First-principles data

According to GLLB-SC, CaAsP in Pna2₁, #33 has an orientationally averaged effective hole mass (harmonic average) of 2.708 m₀.

At the DFT (PBEsol) level, CaIrGaSn in Cmc2₁, #36 (at 1.5 GPa) shows a D(E) averaged from about 0.2 eV below to about 0.2 eV above E_F of 0.477 states/eV per atom.

At the HSEsol level, MoMn2Al5 in I4/mmm shows a net magnetization of 0.8 μ_B/atom.

According to DFT (PBEsol), As₄SiS₈ in F4̄3m, #216 (at 4.5 GPa) has a CBM effective mass of 0.31 m₀.